Calculated properties

With DFT-r2SCAN, we obtain for Zr8CrCo15 in R-3m a bulk elastic modulus of 155 GPa.
With r2SCAN+U, we obtain for rhombohedral Fe11O16 in R-3m, #166 a bulk elastic modulus of 145 GPa.
With DFT-PBEsol, we obtain for YFe4Si2 in Pnnm a bulk elastic modulus of 164 GPa.
With r2SCAN+U+rVV10, we obtain for triclinic MoBr4Cl in P-1, #2 a bulk elastic modulus of 15 GPa.